Calculated properties

Within r²SCAN+rVV10, the ligand transfer F* + BI3 → I* + BFI2, which hands I to a top Al atom (originally bonded to 3 O and 3 F) on fluorinated α-Al2O3(0001), with 15.3 F per nm² (1.37 nm² cell) is found to have a q_Bader(Al, reacting atom) at the TS of 2.59 e, a q_Bader(F, reacting atom) at the TS of -0.91 e, a q_Bader(B, reacting atom) at the TS of 0.99 e and a q_Bader(I, reacting atom) at the TS of -0.44 e.